DFT results

## PbCdSe₂ (space group P4/mmm)
MACE-MPA-0 (machine-learned potential) results
remark: without LO-TO splitting
maximum zone-center phonon frequency (no LO-TO splitting): 128 cm⁻¹

## C₆H₈N₂O₄S (space group P2₁/m)
rVV10 results
remark: without LO-TO splitting
maximum zone-center phonon frequency (no LO-TO splitting): 3231 cm⁻¹

## KBa₂O₆Br (space group Fm3̄m)
DFT (PBEsol) results
remark: without LO-TO splitting
maximum zone-center phonon frequency (no LO-TO splitting): 682 cm⁻¹

## RhNiTi₂Al₄ (space group Imm2)
DFT (PBEsol) results
remark: without LO-TO splitting
maximum zone-center phonon frequency (no LO-TO splitting): 408 cm⁻¹